Calculated properties

r2SCAN+rVV10 with HSE06 band edges predicts that a PbSe(100) [Fm$\bar{3}$m]/Ba$_{2}$HfS$_{4}$(001) [I4/mmm] stack has a barrier height for holes going from PbSe to Ba$_{2}$HfS$_{4}$ of 1.23 eV and a barrier height for electrons going from Ba$_{2}$HfS$_{4}$ to PbSe of -0.0815 eV. r2SCAN+rVV10 with HSE06 band edges gives a film of NdSb(100) [Fm$\bar{3}$m] on KCl(100) [Fm$\bar{3}$m], fit 2 (remark: this method failed a lab check: a barrier's change between two metals on one substrate; 4f levels left out) an n-type Schottky barrier height of 2.36 eV and a p-type Schottky barrier height of 4.23 eV. r2SCAN+rVV10 gives Sn(100)/orthorhombic perovskite-structured SrSnO$_{3}$(001) (remark: this method failed a lab check: a work of adhesion's change between two substrates) a work of separation W$_{sep}$ of 1.08 J/m2, a work of adhesion W$_{ad}$ (at most 2γ_metal) of 1.08 J/m2 and an equilibrium wetting angle θ$_{eq}$ of 34.9 degrees. r2SCAN predicts that TlY$_{2}$Ta$_{3}$O$_{12}$ (thallium yttrium tantalum oxide) (P2/c) has a ρ of 8.18 g/cm3, a ΔE vs. competing phases of 9 meV atom⁻¹ and a cohesive energy of the solid of 6.88 eV per atom. r2SCAN+rVV10 with HSE06 band edges gives a GdVO$_{4}$(100) [I4$_{1}$/amd]/CdTe(110) [F$\bar{4}$3m] stack (remark: 4f levels left out) a barrier height for holes going from GdVO$_{4}$ to CdTe of -3.18 eV and a barrier height for electrons going from CdTe to GdVO$_{4}$ of -0.0136 eV. r2SCAN+rVV10 gives Fm-3m Li2O(111) on Immm RbO(013) a work of separation W$_{sep}$ of 0.124 J/m2, a d$_{min}$ (film–substrate) of 2.83 angstrom and an interface dipole barrier of 0.248 eV. r2SCAN+rVV10 predicts that MgCl$_{2}$(0001) [P$\bar{3}$m1] on BaTe$_{3}$(101) [P$\bar{4}$2$_{1}$m] has a work of separation W$_{sep}$ of 0.154 J/m2, a d$_{min}$ (film–substrate) of 3.29 angstrom and an interface dipole barrier of -0.287 eV. r2SCAN+rVV10 gives TiB(001) [Pnma] on BAs(100) [F$\bar{4}$3m] a d$_{min}$ (film–substrate) of 1.82 angstrom. r2SCAN+rVV10 with HSE06 band edges gives 1L-ZrSe$_{2}$ in contact with PdBi$_{2}$ (remark: this method failed a lab check: a barrier's change between two contacts, against spectra) an n-type Schottky barrier height of 0.227 eV and a p-type Schottky barrier height of 0.815 eV. r2SCAN+rVV10 with HSE06 band edges gives P42/mnm MgF2(100) on Fm-3m MgO(100) a barrier height for holes going from MgF$_{2}$ to MgO of -4.87 eV and a barrier height for electrons going from MgO to MgF$_{2}$ of -1.93 eV. r2SCAN gives Hf$_{7}$ZrO$_{16}$ (hafnium zirconium oxide) (I$\bar{4}$m2) a V/N of 11.1 Å3/atom. HSE06 with spin–orbit coupling predicts that In0.4375Ga0.5625As/In0.6875Al0.3125As on In0.5Al0.5As(001) has a barrier height for electrons going from In$_{0.4375}$Ga$_{0.5625}$As to In$_{0.6875}$Al$_{0.3125}$As of 0.249 eV, a barrier height for holes going from In$_{0.4375}$Ga$_{0.5625}$As to In$_{0.6875}$Al$_{0.3125}$As of 0.113 eV, a theoretical energy gap of In$_{0.4375}$Ga$_{0.5625}$As of 0.645 eV and a theoretical energy gap of In$_{0.6875}$Al$_{0.3125}$As of 1.01 eV. r2SCAN with HSE06 band edges gives GaP(110) contacted by Co (remark: this method failed a lab check: a barrier's change between two contacts on one III–V crystal; this method failed a lab check: a barrier's change between two nitrides or other such compounds on Si or Ge) an n-type Schottky barrier height of 1.15 eV and a p-type Schottky barrier height of 1.09 eV. r2SCAN+rVV10 with HSE06 band edges predicts that a film of Ti(0001) [P6$_{3}$/mmc] on La$_{2}$O$_{2}$S(0001) [P$\bar{3}$m1] (remark: this method failed a lab check: a barrier's change between two metals on one substrate) has an n-type Schottky barrier height of 0.681 eV and a p-type Schottky barrier height of 3.40 eV. r2SCAN+rVV10 predicts that P63/mmc Ti(0001) on P-3m1 CaI2(0001) has a d$_{min}$ (film–substrate) of 2.90 angstrom and an interface dipole barrier of 1.46 eV. r2SCAN+rVV10 predicts that Pm-3m HfIr3(111) on P63mc AlN(11-20) (remark: this method failed a lab check: work of separation) has a work of separation W$_{sep}$ of 2.79 J/m2. r2SCAN predicts that CGeNTa$_{2}$Ti (P6$_{3}$mc) has a ρ of 11.14 g/cm3, a ΔE vs. competing phases of 123 meV atom⁻¹, a cohesive energy of the solid of 7.03 eV per atom and a density of states at the Fermi level of 0.41 per eV per atom. r2SCAN+rVV10 predicts that Au(111) [Fm$\bar{3}$m] on Cu(111) [Fm$\bar{3}$m] has a work of separation W$_{sep}$ of 2.87 J/m2, a d$_{min}$ (film–substrate) of 2.49 angstrom and a contact potential difference V$_{CPD}$ of 0.344 eV. r2SCAN+rVV10 with HSE06 band edges predicts that a BaSe(100) [Fm$\bar{3}$m]/BaS$_{3}$(100) [P$\bar{4}$2$_{1}$m] stack, fit 2 has a barrier height for holes going from BaSe to BaS$_{3}$ of 0.398 eV and a barrier height for electrons going from BaS$_{3}$ to BaSe of 0.614 eV. r2SCAN+rVV10 with HSE06 band edges predicts that a film of La$_{2}$BiO$_{2}$(101) [I4/mmm] on ZnS(110) [F$\bar{4}$3m] (remark: this method failed a lab check: a barrier's change between two metals on one substrate) has an n-type Schottky barrier height of 0.887 eV and a p-type Schottky barrier height of 2.52 eV. r2SCAN+rVV10 gives KMgF$_{3}$(100) [Pm$\bar{3}$m] on SrSe(100) [Fm$\bar{3}$m] a work of separation W$_{sep}$ of 0.459 J/m2, a d$_{min}$ (film–substrate) of 2.61 angstrom and an interface dipole barrier of -0.336 eV. r2SCAN+rVV10 gives HoTe(100) [Fm$\bar{3}$m] on AlN(10$\bar{1}$0) [P6$_{3}$mc] (remark: this method failed a lab check: work of separation) a work of separation W$_{sep}$ of 1.25 J/m2. r2SCAN+rVV10 with HSE06 band edges predicts that a film of Co(0001) [P6$_{3}$/mmc] on BN(111)B [F$\bar{4}$3m] (remark: this method failed a lab check: a barrier's change between two metals on one substrate) has an n-type Schottky barrier height of 3.29 eV and a p-type Schottky barrier height of 2.50 eV. r2SCAN+rVV10 predicts that Zr(0001) on CaO(001) (rock salt structure) (remark: this method failed a lab check: a work of adhesion's change between two substrates) has a work of separation W$_{sep}$ of 1.14 J/m2, a work of adhesion W$_{ad}$ (at most 2γ_metal) of 1.14 J/m2 and an equilibrium wetting angle θ$_{eq}$ of 114 degrees.